First-principles data

With HSE06, we obtain for a N-on-Si antisite defect (N$_{\mathrm{Si}}$) in wurtzite-derived zinc silicon nitride a zero-phonon transition energy for electron capture by the q = +1 defect of 2.55 eV, a d$_{FC}$ (electron capture, initial charge state +1) of 2.46 eV, a mean phonon energy ħω for electron capture at q = +1 of 38 meV, a HR factor S, lower limit (e⁻ capture, charge state +1) of 64.1 and a classical activation energy for non-radiative electron capture by a centre of charge +1 of 0.00 eV. Calculations on diffusion of the Zn$_{\mathrm{Y}}$-v$_{\mathrm{Y}}$ complex in bixbyite yttria (q=-4) with HSE06 (remark: The guest and the vacancy have formal charges of one sign, so they may repel, and be kept together only by the definition; this method missed its lab check) yield a migration barrier in all three dimensions of 2.51 eV. With r2SCAN with HSE06 band edges, we obtain for an Al-for-Mg substitution (Al$_{\mathrm{Mg}}$) in MgO$_{10}$P$_2$Ti$_2$ (#14) (remark: further charges may be stable) a charge-state transition level (0/+1) referenced to the VBM of 3.86 eV and a charge-state transition level (0/+1) under the CBM of 1.21 eV. With r2SCAN, we obtain for the MnS$_4$Sc$_2$ (110) surface (#227) (outermost layer a half layer of S, subsurface a half layer of Sc, a half layer of S and MnScS$_2$) a surface formation energy of 0.97 J m-2. With r2SCAN, we obtain for a N–Al defect pair (N$_{\mathrm{O}}$–Al$_{\mathrm{Si}}$) in zircon (ZrSiO$_4$) a charge-state transition level (-2/-1) referenced to the VBM of 2.31 eV. With HSE06, we obtain for the (01$\bar{1}$2) surface of barium hexafluoroplatinate(IV) (#166) (outermost layer F, subsurface 2 F, from the bulk band edges) a CBM depth below vacuum of 4.49 eV. With r2SCAN with HSE06 band edges, we obtain for an Al-for-Ge substitution (Al$_{\mathrm{Ge}}$) in magnesium orthogermanate (#227) (remark: further charges may be stable) a charge-state transition level (-1/0) referenced to the VBM of 1.85 eV and a charge-state transition level (-1/0) under the CBM of 3.37 eV. With r2SCAN, we obtain for barium samarium niobate (#225) a d$_{NN}$(Nb–O) of 1.99 Å, a d$_{NN}$(Sm–O) of 2.29 Å and a d$_{NN}$(Ba–O) of 3.03 Å.